Calculated properties

* one added water molecule (whole or as two hydroxyls) in amorphous In-Ga-Zn oxide (In:Ga:Zn = 1:3:6), at a site beside a void where it rests at charge 0 as two hydroxyls, with O bonded to Zn at 1.95 Å, Zn at 1.99 Å, Ga at 2.29 Å, and O bonded to Zn at 1.95 Å, Zn at 2.02 Å: HSE06 (relaxed in HSE06) (remark: a learned potential made the glass; not checked against measurements, and a related check on crystals missed; one site in one model) E(2 OH) − E(intact molecule) -0.02 eV
* one added water molecule (whole or as two hydroxyls) in amorphous In-Ga oxide (In:Ga = 3:1), at a site beside a void where it rests at charge 0 as two hydroxyls, with O bonded to Ga at 2.17 Å, In at 2.21 Å, In at 2.29 Å, and O bonded to In at 2.16 Å, In at 2.19 Å, In at 2.35 Å: HSE06 (relaxed in HSE06) (remark: a learned potential made the glass; not checked against measurements, and a related check on crystals missed; one site in one model) E(2 OH) − E(intact molecule) -1.47 eV
* one H2O inserted into the amorphous InGaZnO4 network as either an intact molecule or a pair of hydroxyls, at a site beside a void where it rests at charge 0 as two hydroxyls, with O bonded to Ga at 1.96 Å, Zn at 2.12 Å, In at 2.40 Å, and O bonded to Ga at 1.98 Å, Zn at 1.99 Å: DD-PBE0 (remark: a learned potential made the glass; not checked against measurements, and a related check on crystals missed; one site in one model) E(2 OH) − E(intact molecule) -0.47 eV
* one added water molecule (whole or as two hydroxyls) in amorphous Ga-Zn oxide (Ga:Zn = 1:5), at a site beside a void where it rests at charge 0 as two hydroxyls, with O bonded to Zn at 1.95 Å, Zn at 1.96 Å, and O bonded to Zn at 2.02 Å, Ga at 2.05 Å, Zn at 2.06 Å: HSE06 (relaxed in HSE06) (remark: a learned potential made the glass; not checked against measurements, and a related check on crystals missed; one site in one model) E(2 OH) − E(intact molecule) -1.16 eV
* H2O impurity (one molecule, intact or as two OH) in amorphous 3:1:1 In-Ga-Zn oxide, at a site beside a void where it rests at charge 0 as a whole molecule, with O bonded to In at 2.33 Å, In at 2.59 Å: DFT (r2SCAN) (remark: a learned potential made the glass; not checked against measurements, and a related check on crystals missed; one site in one model) E(2 OH) − E(intact molecule) 0.01 eV